First-principles data

LDA+U gives rhombohedral Mg3MnSe2Te2 (R3m) (remark: not the ground state) a hole mass (harmonic mean over directions) of 0.349 m_e and a largest spin moment on one atom of 4.543 μB.
TASK gives orthorhombic Ra3SrO4 (Cmmm) (remark: doubtful) a hole mass (harmonic mean over directions) of 0.898 m_e.